First-principles data

Calculations on Mg4HfZr3Rh4Ga4 (space group P-43m) with rSCAN yield a mean density of states in a window of roughly ±0.4 eV centred on E$_F$ of 0.419 states/eV per atom.
Calculations on a neutral La-on-Al antisite (4-fold site) in LaPd2Al2 (space group P4/nmm) (30-atom cell) with r²SCAN+D3(BJ)-ATM yield a mean density of states in a window of roughly ±0.4 eV centred on E$_F$ of 0.652 states/eV per atom.
With r2SCAN, we obtain for B replacing C ($\mathrm{B_{C}}$) (next to 3 Mo and 3 Ti) in Mo$_3$Ti$_5$C$_2$N$_2$ (space group C2) (1/6 substitution) a mean density of states in a window of roughly ±0.4 eV centred on E$_F$ of 0.583 states/eV per atom.
With rVV10, we obtain for Bi substituting for S in 2H-NbS2 (space group P63/mmc) (1 in 16) a mean density of states in a window of roughly ±0.4 eV centred on E$_F$ of 0.699 states/eV per atom.
With PBEsol, we obtain for a neutral Sn vacancy defect ($\mathrm{Vac_{Sn}}$) (site 1 of 3) in Sn$_4$Au$_3$AgLa$_2$ (space group P-4m2) (periodic cell with 30 atoms) a mean density of states in a window of roughly ±0.4 eV centred on E$_F$ of 0.391 states/eV per atom.
With vdW-DF, we obtain for a neutral Rh vacancy in Li2RhGa (space group F-43m) (32-atom cell) a mean density of states in a window of roughly ±0.4 eV centred on E$_F$ of 0.344 states/eV per atom.
Calculations on W replacing Nb ($\mathrm{W_{Nb}}$) in Ru$_3$Nb$_2$Ca (space group P4/mmm) (1/8 substitution) with PBEsol yield a mean density of states in a window of roughly ±0.4 eV centred on E$_F$ of 0.824 states/eV per atom.
Calculations on Pb replacing Ir ($\mathrm{Pb_{Ir}}$) in A15 IrV$_3$ (with 12.5% lead) with HSE06 yield a mean density of states in a window of roughly ±0.4 eV centred on E$_F$ of 0.564 states/eV per atom.
Calculations on a neutral Sc-on-Ru antisite in ScNbRuRh (space group F-43m) (32-atom cell) with r2SCAN yield a mean density of states in a window of roughly ±0.4 eV centred on E$_F$ of 0.824 states/eV per atom.
Calculations on BiAgMg (space group P4/nmm) with r2SCAN yield a mean density of states in a window of roughly ±0.4 eV centred on E$_F$ of 0.184 states/eV per atom.
Calculations on a neutral Ni-on-Mg antisite defect ($\mathrm{Ni_{Mg}}$) in NiMgSi (space group P4/nmm) (periodic cell with 48 atoms) with r2SCAN yield a mean density of states in a window of roughly ±0.4 eV centred on E$_F$ of 0.523 states/eV per atom.
With r2SCAN, we obtain for Heusler CuNi$_2$Sb a mean density of states in a window of roughly ±0.4 eV centred on E$_F$ of 0.485 states/eV per atom.